Simulation summary

Compound	Space group	Case	Method	Atomic volume [Å^3/atom]
Ta<sub>6</sub>VC<sub>7</sub>	Immm, no. 71	-	PET-OMAD-S (machine-learned potential)	10.7
Nb<sub>3</sub>V<sub>2</sub>N<sub>5</sub>	R-3m, no. 166	pressure: 4 GPa	PET-OMat-S (machine-learned potential)	10.0